Within rVV10, triclinic C16H11BrO (space group No. 1) (remark: doubtful) is found to have a mean electron mass of 5.81 electron masses.
monoclinic B2Ge2H12N2 (space group No. 14) was studied in r2SCAN+rVV10 (remark: doubtful), where its hole mass (harmonic mean over directions) equals 2.151 m_e.
rhombohedral C5N4 (space group No. 161) (+3% biaxial strain in the (11-20) plane, other dimensions held) was studied in HSE06+D3, where its calculated smallest direct gap equals 7.744 eV, its median energy of the optical transitions equals 10.38 eV, its energy relative to the unstrained cell equals 0.520 meV/atom and its mean in-plane stress, positive in tension equals 0.437 GPa.
Within DFT (PBEsol), hexagonal Al2B6Cd (space group No. 191) is found to have a lowest optical phonon at the zone centre (negative if imaginary) of 169.6 cm⁻¹.
triclinic BrCl3GaNa (space group No. 1) was studied in hybrid DFT (HSE06), where its calculated band gap equals 5.3 eV.
Sc6UO12 (space group R-3) was studied in r2SCANh, where its calculated smallest direct gap equals 3.370 eV.
La4ScSbSe2 (space group P2/m) was studied in DFT (PBEsol), where its calculated band gap equals 0.0 eV.
Within TM, tetragonal AlNbW2 (space group No. 123) (P4/mmm order with 33% unlike pairs) (remark: doubtful: it includes the strain energy of another functional's geometry) is found to have an energy relative to the I4/mmm order of -72.00 meV/atom.
Within PET-OMat-S (machine-learned potential), tetragonal Mn3Nb2Ti (space group No. 123) (+3.6% uniaxial strain along [001]) is found to have an energy relative to the unstrained cell of 16.04 meV/atom and a uniaxial stress, positive in tension of 10.01 GPa.
Within DFT (PBEsol), rhombohedral CdIn2O4 (cadmium indium oxide) (space group No. 160) is found to have a calculated band gap of 0.3 eV.
Within DFT (PBEsol), orthorhombic Ni5Si (space group No. 59) (spins alternating (100) planes) is found to have a net moment of 0.0 μB per atom.
hexagonal BiCaCu (space group No. 194) was studied in PET-OMat-S (machine-learned potential), where its energy of formation equals -0.4 eV per atom.